orthorhombic ZrTaMo₆ (Amm2, No. 38) / MACE-MPA-0 (machine-learned potential) / lowest Γ-point phonon frequency excluding acoustic modes (imaginary reported as negative): 130.5 cm-1
orthorhombic TaWC₂ (Imm2, No. 44), on the lattice of TaWN2 / MACE-MPA-0 (machine-learned potential) / bulk modulus B_0: 530 GPa
cubic ZnNi₃S₄ (P4̄3m, No. 215) / SOGGA / V/N: 15.4 A^3/atom
monoclinic SnTeS₄ (P2/m, No. 10) / DFT (LDA) / electron band mass: 0.42 m₀
Zr3RhFe2Al3 (P-62m) / MACE-MPA-0 (machine-learned potential) / bulk modulus B_0: 117 GPa
orthorhombic RuRhNiCo (Cmm2, No. 35) / PET-OMat-S (machine-learned potential) / formation energy per atom: 0.29 eV/atom
monoclinic InSe (C2/m, No. 12), -0.5% biaxial strain in the (100) plane / r2SCANh (remark: doubtful: the step to a band edge, which was taken from another method's bands, may not hold here) / calculated bandgap: 2.05 eV; vs experimental value: unstrained InSe (γ, R3m): band gap 1.25 eV (single crystal, 298 K, PL peak energy, exfoliated multilayer flake about 20 nm thick, photoluminescence)
tetragonal Ta₂Rh₃ (I4/mmm, No. 139) / DFT (r2SCAN) / DOS within ~0.2 eV of E_F: 0.593 states/eV per atom